Calculated properties

Q: What does DFT-r2SCAN give for trigonal Ga2ZrO3 (#162)?
A: The crystal density is 4.99 g/cm3, the formation energy with respect to competing phases is 240 meV/atom, the cohesive energy is 5.54 eV per atom and the density of states at the Fermi level is 0.14 per eV per atom.

Q: What does DFT-r2SCAN give for rhombohedral YCo3Si (#166)?
A: The crystal density is 6.98 g/cm3, the formation energy with respect to competing phases is 90 meV/atom, the cohesive energy is 4.94 eV per atom and the density of states at the Fermi level is 0.56 per eV per atom.

Experimentally, Ba2SiO4 (Pnma) has a density of 5.4 g/cm³.
Q: What does DFT-r2SCAN give for orthorhombic Ba2SiO4?
A: The crystal density is 5.44 g/cm3, the formation energy with respect to competing phases is -76 meV/atom and the cohesive energy is 6.14 eV per atom.

Task: estimate the DFT-r2SCAN result for trigonal Ga3Si5 (#164) (no spin).
Answer: crystal density 3.63 g/cm3, cohesive energy 3.91 eV per atom and density of states at the Fermi level 0.148 per eV per atom

Task: estimate the DFT-r2SCAN result for monoclinic LaAu3C3 (#12).
Answer: crystal density 10.31 g/cm3, formation energy with respect to competing phases 46 meV/atom, cohesive energy 5.69 eV per atom and density of states at the Fermi level 0.23 per eV per atom

Task: estimate the r²SCAN+rVV10 result for orthorhombic InHfSbS5 (#62).
Answer: crystal density 4.88 g/cm3, formation energy with respect to competing phases 54 meV/atom and cohesive energy 4.41 eV per atom

Q: What does DFT-r2SCAN give for AlMo3O6 (R32)?
A: The crystal density is 6.82 g/cm3, the formation energy with respect to competing phases is 31 meV/atom, the cohesive energy is 5.97 eV per atom and the density of states at the Fermi level is 0.09 per eV per atom.

Q: What does DFT-r2SCAN give for tetragonal Ba3MoOSe4 (#123)?
A: The crystal density is 6.01 g/cm3, the formation energy with respect to competing phases is 200 meV/atom, the cohesive energy is 4.62 eV per atom and the density of states at the Fermi level is 0.06 per eV per atom.

Q: What does r²SCAN+rVV10 give for W2SiO6 (C2/m)?
A: The crystal density is 7.14 g/cm3, the formation energy with respect to competing phases is 72 meV/atom and the cohesive energy is 6.68 eV per atom.

Task: estimate the DFT-r2SCAN result for hexagonal Ca3WInAs5 (#176).
Answer: crystal density 5.17 g/cm3, formation energy with respect to competing phases 175 meV/atom, cohesive energy 3.80 eV per atom and density of states at the Fermi level 0.12 per eV per atom

Q: What does DFT-r2SCAN give for hexagonal ScNi5 (#186)?
A: The crystal density is 7.71 g/cm3, the formation energy with respect to competing phases is 38 meV/atom, the cohesive energy is 4.78 eV per atom and the density of states at the Fermi level is 0.88 per eV per atom.

Task: estimate the DFT-r2SCAN result for monoclinic SrTa2H6 (#9).
Answer: crystal density 8.47 g/cm3, cohesive energy 3.88 eV per atom and density of states at the Fermi level 0.295 per eV per atom

Task: estimate the DFT-r2SCAN result for monoclinic Cu5InO4 (#14).
Answer: crystal density 6.25 g/cm3, formation energy with respect to competing phases 64 meV/atom and cohesive energy 4.11 eV per atom

Q: What does r²SCAN+rVV10 give for monoclinic C3Sb4 (#12)?
A: The crystal density is 5.75 g/cm3, the formation energy with respect to competing phases is 9 meV/atom, the cohesive energy is 4.89 eV per atom and the density of states at the Fermi level is 0.06 per eV per atom.

Q: What does DFT-r2SCAN give for MgTiWO6 (P3)?
A: The crystal density is 6.07 g/cm3 and the cohesive energy is 6.25 eV per atom.

Task: estimate the DFT-r2SCAN result for cubic ScFe2Sn (#225) (no spin).
Answer: crystal density 7.85 g/cm3, cohesive energy 4.01 eV per atom and density of states at the Fermi level 1.359 per eV per atom